{"formula": "CHCHCHC(CH)CHC + O → CCHCHC(CH)CHC + OH reaction with all species adsorbed on Ru(0001)", "xc": "harmonic transition-state theory on r²SCAN+rVV10//rev-vdW-DF2", "remark": "the same calculation in rev-vdW-DF2 missed its lab check on barriers", "log10(k_f/s⁻¹) at 200 °C, per site at unit coverages": -3.4, "log10(k_f/s⁻¹) at 300 °C, per site at unit coverages": -0.4, "log10(k_f/s⁻¹) at 400 °C, per site at unit coverages": 1.6, "log10(k_rev/s⁻¹) at 300 °C, per site at unit coverages": 2.9}
{"formula": "elementary step BH2OH* + * → BHOH* + H* on Mo(111)", "xc": "harmonic transition-state theory on RPBE//rev-vdW-DF2", "log10 k_fwd (s⁻¹) at 200 °C": 12.7, "log10 k_fwd (s⁻¹) at 300 °C": 12.8, "log10 k_fwd (s⁻¹) at 400 °C": 12.9, "log10(k_rev/s⁻¹) at 300 °C, per site at unit coverages": 9.6, "log10 of the fraction of gas-phase collisions with the surface that lead to reaction at 300 °C": 0.0}